Li5ScO4 [Pbca] by hybrid DFT (HSE06) -> calculated VBM–CBM gap 6.24 eV
Cu2InAlTe4 [I-4] by hybrid DFT (HSE06) -> calculated VBM–CBM gap 1.55 eV
Cu3NbTe2Se2 [Cmm2] by hybrid DFT (HSE06) -> calculated VBM–CBM gap 1.64 eV
Ge2N3H [Cmc2_1] by hybrid DFT (HSE06) -> calculated VBM–CBM gap 4.56 eV
Ca2Cu2Si3 [Cmcm] by DFT (r2SCAN) -> calculated VBM–CBM gap 0.00 eV
MgAl10O16 [R3m] by DD-RSH-CAM -> calculated VBM–CBM gap 8.72 eV
AlTi2O5 [Cmcm] by HSEsol -> calculated VBM–CBM gap 1.36 eV
CsCd2Br5 [P2_1/m] by G0W0 with spin-orbit coupling -> calculated VBM–CBM gap 4.25 eV